Computed values

O3PdRa2 (space group Immm) by DFT (r2SCAN) => mean Bader effective charge QB of Ra 1.55 e, mean Bader effective charge QB of Pd 0.70 e, mean Bader effective charge QB of O -1.27 e
ordered Cs0.5K0.5H2 (space group P1) by DFT (r2SCAN) => mean Bader effective charge QB of Cs 0.78 e, mean Bader effective charge QB of K 0.81 e, mean Bader effective charge QB of H -0.40 e
Cl6LaRb3 (space group R-3) by r2SCAN+rVV10 => mean Bader effective charge QB of Rb 0.88 e, mean Bader effective charge QB of La 2.11 e, mean Bader effective charge QB of Cl -0.79 e
Bi2InNbO7 (space group Imma) by DFT (r2SCAN) => mean Bader effective charge QB of Bi 2.01 e, mean Bader effective charge QB of In 1.99 e, mean Bader effective charge QB of Nb 2.91 e, mean Bader effective charge QB of O -1.27 e
As4La2Ni3Pt (space group P-4m2) by DFT (r2SCAN) => mean Bader effective charge QB of La 1.59 e, mean Bader effective charge QB of Ni -0.09 e, mean Bader effective charge QB of Pt -0.79 e, mean Bader effective charge QB of As -0.53 e
K2O9Ti4 (space group C2/m) by DFT (r2SCAN) => mean Bader effective charge QB of K 0.87 e, mean Bader effective charge QB of Ti 2.30 e, mean Bader effective charge QB of O -1.22 e
B2Ba2MgS6 (space group C2/m) by DFT (r2SCAN) => mean Bader effective charge QB of Ba 1.53 e, mean Bader effective charge QB of Mg 1.71 e, mean Bader effective charge QB of B 1.77 e, mean Bader effective charge QB of S -1.39 e
As2Fr2InNa (space group Ibam) by r2SCAN+rVV10 => mean Bader effective charge QB of Fr 0.68 e, mean Bader effective charge QB of Na 0.80 e, mean Bader effective charge QB of In 0.65 e, mean Bader effective charge QB of As -1.41 e
CsGdSe3Zn (space group Cmcm) by r2SCAN+rVV10 => mean Bader effective charge QB of Cs 0.81 e, mean Bader effective charge QB of Gd 1.86 e, mean Bader effective charge QB of Zn 0.73 e, mean Bader effective charge QB of Se -1.13 e
AlLa2Ru3 (space group P63/mmc) by DFT (r2SCAN) => mean Bader effective charge QB of La 1.19 e, mean Bader effective charge QB of Ru -1.15 e, mean Bader effective charge QB of Al 1.07 e
O9Sc4Sr3 (space group R3) by DFT (r2SCAN) => mean Bader effective charge QB of Sr 1.59 e, mean Bader effective charge QB of Sc 2.05 e, mean Bader effective charge QB of O -1.44 e
O5Pb3 (space group Cmce) by DFT (r2SCAN) => mean Bader effective charge QB of Pb 1.88 e, mean Bader effective charge QB of O -1.13 e
Sr2AuGa3Sn4 (space group P-4m2) by DFT (r2SCAN) => mean Bader effective charge QB of Sr 1.44 e, mean Bader effective charge QB of Au -1.06 e, mean Bader effective charge QB of Ga -0.27 e, mean Bader effective charge QB of Sn -0.26 e
CoFeY (space group Imma) by DFT (r2SCAN) => mean Bader effective charge QB of Y 1.43 e, mean Bader effective charge QB of Fe -0.54 e, mean Bader effective charge QB of Co -0.89 e
ZrPTe (space group Immm) by DFT (r2SCAN) => mean Bader effective charge QB of Zr 1.73 e, mean Bader effective charge QB of P -0.93 e, mean Bader effective charge QB of Te -0.80 e
Zn3Sn2O7 (space group Cmc21) by DFT (r2SCAN) => mean Bader effective charge QB of Zn 1.33 e, mean Bader effective charge QB of Sn 2.58 e, mean Bader effective charge QB of O -1.31 e